Crystal	System	Method	Remark	Result
otherwise clean GaP(110)	reaction AsH3(g) + Cl* → AsH2* + HCl(g) (exchange with a surface group; the molecule's H atom bonds to the surface group's Cl atom, and the rest of the molecule stays on the surface) at a surface Ga atom, an adjacent P capped with H, A_cell = 1.25 nm²	r2SCAN+rVV10	its k-points omit Γ, so the gap may be too wide	highest occupied level of the slab (before the step, relative to vacuum) -6.01 eV; lowest unoccupied level of the slab (before the step, relative to vacuum) -4.10 eV; highest occupied level of the slab (after the step, with any gaseous product gone, relative to vacuum) -5.73 eV
α-cristobalite SiO2(101) surface with 4.9 single silanol groups/nm²	reaction O-Sn(NMe2)3* + H2O2 → O-Sn(NMe2)2(OOH)* + HNMe2 (co-reactant's ligand exchange; following O-H* + Sn(NMe2)4 → O-Sn(NMe2)3* + HNMe2; the grafted Sn is bonded to one O of the surface), A_cell = 1.63 nm²	r2SCAN+rVV10	-	highest occupied level of the slab (after the step, with any gaseous product gone, relative to vacuum) -5.97 eV; lowest unoccupied level of the slab (after the step, with any gaseous product gone, relative to vacuum) -2.52 eV; change in the cell's outward dipole (after the step, with any gaseous product gone, from the surface before the step) 0.03 e Å
β-Si3N4(0001) with 6.0 F and 6.0 NH per nm²	etch step (*N)SiF3 + COF2(g) → *N(COF) + SiF4(g) (COF2 breaking the last Si-N back bond; once the site has reacted with 2 HF), 1.50 nm² cell	r2SCAN+rVV10	one edge is a state of the slab's back	highest occupied level of the slab (before the step, relative to vacuum) -6.38 eV; lowest unoccupied level of the slab (before the step, relative to vacuum) -1.76 eV; highest occupied level of the slab (after the step, with any gaseous product gone, relative to vacuum) -6.51 eV
amorphous Si2N2O surface with 1.7 NH2/nm², 3.4 OH/nm² and 3.4 NH/nm²	etch step (*O)SiF3 + HF(g) + HF(g) → *OH + HF(g) + SiF4(g) (HF breaking the last Si-O back bond, with a second HF as the proton's relay; once the site has reacted with 2 HF; the site also has a dative bond to *NH2), Si with initial-state bonds to F at 1.64, 1.64 and 1.67 Å, to N at 1.75 Å and to O at 1.77 Å, 1.77 Å bond cleaving, in a 1.18 nm² cell	r2SCAN+rVV10	one patch of a glass that a learned potential made; one site of one small amorphous model; the reference surface relaxed to a lower form; the surface is metastable, as it has a lower form	highest occupied level of the slab (before the step, relative to vacuum) -6.08 eV; lowest unoccupied level of the slab (before the step, relative to vacuum) -1.62 eV
otherwise clean AlN(11-20)	reaction N2H4(g) + H* → N2H3* + H2(g) (exchange with a surface group; the molecule's H atom bonds to the surface group's H atom, and the rest of the molecule stays on the surface) at a surface Al atom, A_cell = 1.07 nm²	r2SCAN+rVV10	its k-points omit Γ, so the gap may be too wide	highest occupied level of the slab (before the step, relative to vacuum) -5.75 eV; lowest unoccupied level of the slab (before the step, relative to vacuum) -2.32 eV; highest occupied level of the slab (after the step, with any gaseous product gone, relative to vacuum) -5.37 eV; lowest unoccupied level of the slab (after the step, with any gaseous product gone, relative to vacuum) -1.76 eV
pristine In0.5Ga0.5As(110)	etch step CHF3(g) → CHF2 (on 1 As) + F (on 1 Ga) (CHF3 breaking its C-F bond), A_cell = 1.46 nm²	r2SCAN+rVV10	its k-points omit Γ, so the gap may be too wide; the alloy is an ordered stand-in	highest occupied level of the slab (before the step, relative to vacuum) -5.39 eV; lowest unoccupied level of the slab (before the step, relative to vacuum) -3.75 eV
hydroxylated α-Al2O3 (0001) with a bridging OH density of 15.3 nm⁻²	reaction O-H* + (O)2SiH(NMe2)* → (O)3SiH* + HNMe2 (later ligand exchange; following O-H* + SiH(NMe2)3 → O-SiH(NMe2)2* + HNMe2 and then O-H* + O-SiH(NMe2)2* → (O)2SiH(NMe2)* + HNMe2; the grafted Si is bonded to two O of the surface), A_cell = 1.37 nm²	r2SCAN+rVV10	-	highest occupied level of the slab (after the step, with any gaseous product gone, relative to vacuum) -5.99 eV; lowest unoccupied level of the slab (after the step, with any gaseous product gone, relative to vacuum) -0.64 eV; change in the cell's outward dipole (after the step, with any gaseous product gone, from the surface before the step) -0.20 e Å
H-terminated Ge(111) (one H per surface Ge atom)	etch step (*Ge)GeH2(OH) + H2O(g) → *GeH + GeH2(OH)2(g) (H2O breaking the last Ge-Ge back bond), A_cell = 1.25 nm²	r2SCAN+rVV10	its k-points omit Γ, so the gap may be too wide	highest occupied level of the slab (before the step, relative to vacuum) -4.89 eV; lowest unoccupied level of the slab (before the step, relative to vacuum) -3.41 eV; highest occupied level of the slab (after the step, with any gaseous product gone, relative to vacuum) -4.69 eV